With SevenNet-l3i5 (machine-learned potential), we obtain for TiCrN [P4/nmm] a lowest optical phonon frequency at Γ (imaginary shown as negative) of -74.55 cm-1. Calculations on PtPdAgGa [P4mm] with HSE06 hybrid DFT yield a lowest optical phonon frequency at Γ (imaginary shown as negative) of 79.20 cm-1. With SevenNet-l3i5 (machine-learned potential), we obtain for Y<sub>2</sub>CoCrO<sub>6</sub> [R-3] a lowest optical phonon frequency at Γ (imaginary shown as negative) of -94.32 cm-1. With r2SCAN meta-GGA, we obtain for Ba<sub>4</sub>CuAgSi<sub>6</sub> [Fmm2] a lowest optical phonon frequency at Γ (imaginary shown as negative) of 70.91 cm-1. With PET-OMat-S (machine-learned potential), we obtain for SrPtSn<sub>3</sub> [I4mm] a lowest optical phonon frequency at Γ (imaginary shown as negative) of 50.29 cm-1. With MACE-MPA-0+D3(BJ) (machine-learned potential), we obtain for ordered CdAl<sub>0.5</sub>In<sub>1.5</sub>S<sub>4</sub> [R-3m] a lowest optical phonon frequency at Γ (imaginary shown as negative) of 47.53 cm-1. Calculations on ordered Sr<sub>0.8</sub>Ba<sub>0.2</sub>O [I4/m] with DFT (PBEsol) yield a lowest optical phonon frequency at Γ (imaginary shown as negative) of 107.7 cm-1. Calculations on ZnZrO<sub>3</sub> [Pnma] with rigid-ion Morse (force field) yield a lowest optical phonon frequency at Γ (imaginary shown as negative) of -27.40 cm-1. Calculations on MnC₁₈N₅H₁₆O₄ [P1̄] ([001] axis strained by +4.5%, remaining dimensions unchanged) with r2SCAN+rVV10 yield a lowest optical phonon frequency at Γ (imaginary shown as negative) of 39.04 cm-1. With PET-OMAD-S (machine-learned potential), we obtain for GaAl<sub>4</sub>P<sub>4</sub>Bi [R3m] a lowest optical phonon frequency at Γ (imaginary shown as negative) of 35.53 cm-1. Calculations on tetragonal CaTiO<sub>3</sub> perovskite (uniaxial strain ε = -1.5% along [110]) with MACE-MPA-0 (machine-learned potential) yield a lowest optical phonon frequency at Γ (imaginary shown as negative) of -112.0 cm-1. With PET-OMat-S (machine-learned potential), we obtain for Ru<sub>6</sub>Zn<sub>5</sub>P [Immm] a lowest optical phonon frequency at Γ (imaginary shown as negative) of 51.92 cm-1.